First-principles data

## Bi3AgO6 in P2/m
MGGAC results
remark: doubtful
hole effective mass (harmonic mean over directions): 2.982 m₀

## 3C-SiC
GFN1-xTB (tight binding) results
hole effective mass (harmonic mean over directions): 0.725 m₀
measured: hole mass = 0.45 m_e (3C)

## H4MnAs3NS6 in R3, +2.25% biaxial strain in the (0001) plane, other dimensions held
PBEsol results
remark: doubtful
hole effective mass (harmonic mean over directions): 1.416 m₀

## Sr2SiS4 in P21/m
GLLB-SC results
hole effective mass (harmonic mean over directions): 0.895 m₀

## AlAgGeO4 in I-4, I-4 order with 33% unlike pairs
PBEsol results
hole effective mass (harmonic mean over directions): 4.066 m₀
energy difference ΔE with respect to the I-4 arrangement having 100% dissimilar-atom pairs: 46.04 meV atom⁻¹

## RbIBr2 in R-3m, -1.2% uniaxial strain along [0001]
r²SCAN results
remark: doubtful
hole effective mass (harmonic mean over directions): 2.048 m₀

## C28H12F4N4O2S2 in P-1, at 2 GPa
HSE06+D3 results
remark: doubtful
hole effective mass (harmonic mean over directions): 1.361 m₀

## CsMg3CdSb3 in Pmm2
EV93 results
hole effective mass (harmonic mean over directions): 0.357 m₀

## PbH3BrClF in Pnma, at 1 GPa
WC results
hole effective mass (harmonic mean over directions): 2.365 m₀

## As4Se2S3 in C2/c
MGGAC results
remark: doubtful
hole effective mass (harmonic mean over directions): 0.629 m₀

## ordered CdSe0.2Te0.8 in I-4m2
PBEsol results
hole effective mass (harmonic mean over directions): 0.137 m₀

## BaPdSe2O6 in C2/c
LMBJ results
hole effective mass (harmonic mean over directions): 3.204 m₀

## AgNaSe in Cmme
PBEsol results
hole effective mass (harmonic mean over directions): 1.016 m₀

## C18H4I4N4S4 in P-1, at 2 GPa
r²SCAN+SOC results
hole effective mass (harmonic mean over directions): 2.535 m₀

## C16H28CuN2O2 in C2/c, -0.75% biaxial strain in the (100) plane
r²SCAN+D3(BJ) results
remark: doubtful
hole effective mass (harmonic mean over directions): 5.727 m₀

## YTaO4 in P-4m2, at 2.5 GPa
PBEsol results
hole effective mass (harmonic mean over directions): 1.318 m₀

## ordered GaTa0.25Nb0.75O4 in C2
r²SCAN results
remark: doubtful
hole effective mass (harmonic mean over directions): 2.141 m₀

## BiSr2RbO5 in Immm
LMBJ results
remark: doubtful
hole effective mass (harmonic mean over directions): 3.797 m₀

## C6H4BrNO3 in P21/c
optB88-vdW results
hole effective mass (harmonic mean over directions): 1.719 m₀

## AlB4N5 in I-4
TPSS results
hole effective mass (harmonic mean over directions): 0.589 m₀

## ordered BaI1.5Br0.5 in P-3m1
optB88-vdW results
hole effective mass (harmonic mean over directions): 0.728 m₀

## C16H2Br2F10N4 in P-1, at 2 GPa
r²SCAN+D4 results
hole effective mass (harmonic mean over directions): 2.100 m₀

## GaInCdGeN4 in I-4
PBEsol results
hole effective mass (harmonic mean over directions): 0.205 m₀

## C16H10ZnN4O2 in P-1, at 2 GPa
r²SCAN+D3(BJ) results
hole effective mass (harmonic mean over directions): 1.821 m₀

## SiCl4 in C2/c
r²SCAN+D3(BJ) results
remark: doubtful
hole effective mass (harmonic mean over directions): 3.733 m₀

## PbBi2S4 in R-3m
LDA results
hole effective mass (harmonic mean over directions): 0.166 m₀

## TlHg2LiS4 in I-42m
PBEsol+D3(BJ) results
hole effective mass (harmonic mean over directions): 0.247 m₀
Voigt–Reuss–Hill shear modulus: 10.96 GPa
E_Hill: 30.65 GPa
elastic modulus C11: 54.98 GPa
elastic modulus C12: 47.34 GPa

## C12H10Br2CdN2O4 in P-1
rVV10 results
remark: doubtful
hole effective mass (harmonic mean over directions): 1.324 m₀

## BAl2N2As in P3m1
vdW-DF2 results
hole effective mass (harmonic mean over directions): 0.345 m₀
optical transition energy (median): 6.486 eV

## TiCdO3 in I4/mcm
TASK results
remark: doubtful
hole effective mass (harmonic mean over directions): 1.933 m₀

## Lu2OS2 in P21/c, at 7.5 GPa
r²SCAN results
hole effective mass (harmonic mean over directions): 0.715 m₀

## TaRbP2O8 in C2/m
HSE06 results
remark: doubtful
hole effective mass (harmonic mean over directions): 3.535 m₀